Computed values

Si3Ge (P-4m2) with Tl on 1.04% of the Si sites (3.8×10²⁰ cm⁻³), ordered alloy, periodic array of neutral dopants, site beside 2 Si and 2 Ge, at the undoped r2SCAN lattice, site symmetry mm2 | r2SCAN (remark: not checked against measurements; another form is close in energy, and other methods may prefer it) | mean NN distance dNN of Tl 2.557 Å | min. NN distance of Tl 2.523 Å | length of the longest bond between thallium and its nearest neighbours 2.591 Å | displacement Δr of Tl relative to the host lattice site 0.05 Å | average nearest-neighbor distance of the replaced atom in the undoped crystal 2.379 Å | mean lattice strain Δa/a on cell relaxation 0.165 %